TaNbW2Ru4Co8 (space group I4mm, no. 107) / SevenNet-0 (machine-learned potential) / shear modulus (VRH average) 60.35 GPa / aggregate Young's modulus Y (VRH) 168.2 GPa / max. Γ phonon freq. (computed cell) 258.5 cm-1 / energy relative to the composition-weighted average of TaWRu2Co4 and NbWRu2Co4 in their P4mm forms -0.189 meV per atom / VRH Poisson's ratio 0.394 / isotropic aggregate VP 5.327 km/s